alpha-zinc diphosphide, H in an interstitial position (H_{i}) by HSE06 → E(-/+) - E_VBM 1.54 eV, E_CBM - E(-/+) 0.61 eV
RbIn3S5 [P2/m], (100) surface, ending in half a plane of S over S and InS, from the bulk band edges by r2SCAN+rVV10 → conduction band minimum below the vacuum level 4.71 eV